DFT results

r2SCAN+rVV10 predicts that Ga2TeF4 [P21] has a volume of 16 Å³/atom.
r2SCAN+rVV10 predicts that Sc2Si2N4Se [P21/c, #14] has a volume of 13 Å³/atom.